Computed values

Q: What does PBEsol give for P42/nmc-phase HfO2 whose cation sites are 6.25% Y and whose O sites are 1.56% vacant, the vacancies compensating the dopant (polar-phase (111) in-plane lattice, ε∥ = -2%, this phase in its lowest-energy epitaxial orientation, single quasirandom Hf30Y2O63 supercell) (remark: not checked against measurements; the tetragonal cell is distorted, and is tetragonal only on average)?
A: The direction-averaged optical permittivity is 5.02.

Q: What does LDA give for tetragonal (P42/nmc) Hf0.5Zr0.5O2 (clamped to the polar phase's (101) plane at -1% biaxial strain, in its own lowest orientation, one quasi-random Hf16Zr16O64 cell) (remark: not checked against measurements)?
A: The direction-averaged optical permittivity is 5.41.

Q: What does HSE06 give for Ga/V co-doped tetragonal ZrO2 (P42/nmc) with 6.25% Ga and 6.25% V on the cation sites (fully relaxed, single Zr28Ga2V2O64 SQS) (remark: not checked against measurements; the tetragonal cell is distorted, and is tetragonal only on average)?
A: The direction-averaged optical permittivity is 4.69.

Task: estimate the r²SCAN+rVV10 result for Pca2₁ Hf0.5Zr0.5O2 with 9.38% Ni on cation sites, compensated by vacancies on 4.69% of O sites (fully relaxed, single Zr15Hf14Ni3O61 SQS) (remark: not checked against measurements).
Answer: direction-averaged optical permittivity 4.86